Within PET-OMAD-S (machine-learned potential), CsCu₃SSe (P3m1, No. 156) is found to have a shear modulus (Hill average) of 9.75 GPa, a Young's modulus (Hill average) of 24.79 GPa, an elastic constant C11 of 37.30 GPa, an elastic constant C12 of 11.32 GPa, an elastic constant C13 of 13.05 GPa and an elastic constant C33 of 19.82 GPa.
Within PET-OMAD-S (machine-learned potential), the yttrium scandium gallium nitride YSc₂GaN₄ (Pmmm, No. 47) is found to have a shear modulus (Hill average) of 116.1 GPa, a Young's modulus (Hill average) of 289.6 GPa, a Poisson's ratio (Hill average) of 0.247, a longitudinal speed of sound in a polycrystal of 7.947 km/s, a transverse speed of sound in a polycrystal of 4.608 km/s and an elastic Debye temperature of 673.4 K.
the Nb-Cr-Mo compound NbCrMo (Imma, No. 74) was studied in SevenNet-0 (machine-learned potential), where its shear modulus (Hill average) equals 35.80 GPa, its Young's modulus (Hill average) equals 101.1 GPa, its highest zone-centre vibration of the computed cell equals 260.8 cm⁻¹, its energy of mixing from NbCr2 and NbMo2 in the Fd-3m structure equals 12.63 meV/atom, its Poisson's ratio (Hill average) equals 0.412 and its longitudinal speed of sound in a polycrystal equals 5.284 km/s.
the Hf-Rh-Zn-Ga compound Hf₃Rh₆ZnGa₂ (Immm, No. 71) was studied in PET-MAD-S 1.6 (machine-learned potential) (remark: doubtful: the cell is unstable against strain in DFT), where its shear modulus (Hill average) equals 45.64 GPa, its Young's modulus (Hill average) equals 126.2 GPa, its Poisson's ratio (Hill average) equals 0.383, its longitudinal speed of sound in a polycrystal equals 4.419 km/s, its transverse speed of sound in a polycrystal equals 1.926 km/s and its elastic Debye temperature equals 261.0 K.
HfSiC2 (Cm) was studied in DFT (PBEsol), where its shear modulus (Hill average) equals 33.39 GPa, its Young's modulus (Hill average) equals 94.17 GPa, its Poisson's ratio (Hill average) equals 0.410, its longitudinal speed of sound in a polycrystal equals 5.409 km/s and its transverse speed of sound in a polycrystal equals 2.112 km/s.
Within PET-OMat-S (machine-learned potential), the Ba-Au-Pb compound BaAuPb₃ (I4mm, No. 107) (remark: doubtful: it relaxed to a cell whose proportions differ from the given one's by over 8%) is found to have a shear modulus (Hill average) of 6.27 GPa, a Young's modulus (Hill average) of 17.81 GPa, an elastic constant C11 of 43.61 GPa, an elastic constant C12 of 35.88 GPa, an elastic constant C13 of 32.42 GPa and an elastic constant C33 of 47.34 GPa.
AlPdAu6 (I4/mmm) was studied in PET-OMat-S (machine-learned potential), where its shear modulus (Hill average) equals 15.70 GPa, its Young's modulus (Hill average) equals 45.31 GPa, its elastic constant C11 equals 150.1 GPa, its elastic constant C12 equals 137.8 GPa, its elastic constant C13 equals 121.6 GPa and its elastic constant C33 equals 140.7 GPa.
Within MACE-MPA-0 (machine-learned potential), the Ti-W compound Ti₂W₇ (P3̄m1, No. 164) is found to have a shear modulus (Hill average) of 119.5 GPa, a Young's modulus (Hill average) of 315.8 GPa, an elastic constant C11 of 445.6 GPa, an elastic constant C12 of 207.9 GPa, an elastic constant C13 of 225.1 GPa and an elastic constant C33 of 454.9 GPa.
Within r2SCAN meta-GGA, the barium magnesium phosphide BaMg₂P₂ (I4/mmm, No. 139) is found to have a shear modulus (Hill average) of 25.88 GPa, a Young's modulus (Hill average) of 65.98 GPa, an elastic constant C11 of 119.8 GPa, an elastic constant C12 of 11.00 GPa and an elastic constant C13 of 25.08 GPa.
Within PET-OMAD-S (machine-learned potential), the Ti-Mo-Ru compound Ti₂MoRu (Fm3̄m, No. 225) is found to have a shear modulus (Hill average) of 54.96 GPa, a Young's modulus (Hill average) of 150.1 GPa, an elastic constant C11 of 298.1 GPa, an elastic constant C12 of 130.8 GPa, an elastic constant C44 of 41.24 GPa and a Poisson's ratio (Hill average) of 0.366.
Within DFT (PBEsol), pyrite PdSe₂ is found to have a shear modulus (Hill average) of 24.56 GPa, a Young's modulus (Hill average) of 68.01 GPa, an elastic constant C11 of 127.0 GPa, an elastic constant C12 of 83.97 GPa, an elastic constant C44 of 26.84 GPa and a Poisson's ratio (Hill average) of 0.385.
Within SevenNet-l3i5 (machine-learned potential), the Ni-Au-Ga compound Ni₄AuGa₃ (P4/mmm, No. 123) is found to have a shear modulus (Hill average) of 24.96 GPa, a Young's modulus (Hill average) of 71.04 GPa, an elastic constant C11 of 185.1 GPa, an elastic constant C12 of 132.1 GPa, an elastic constant C13 of 145.3 GPa and an elastic constant C33 of 171.0 GPa.